Within transition-state theory on HSE06-D3(BJ)//r²SCAN+rVV10, the reaction Mo(CO)6 → Mo(CO)5* + CO at a full inhibitor layer of HCOOH (bound by HCOOH + OH* → CHO2* + H2O; 4.1 per nm²) on amorphous SiO2 surface with an OH density of 4.1 nm⁻² (1.45 nm² slab cell, gas phase at 10 Pa) (remark: not checked against measurements; an unconfirmed saddle; one patch of a glass that a learned potential made; the separated products may be too high; the slab has a lower form; with estimated vibrations) is found to have a log10 of the net rate per site in s⁻¹ at 150 °C, ignoring competing reactions of -10.6, a log10 of the net rate per site in s⁻¹ at 250 °C, ignoring competing reactions of -8.5 and a log10 of the net rate per site in s⁻¹ at 350 °C, ignoring competing reactions of -7.1.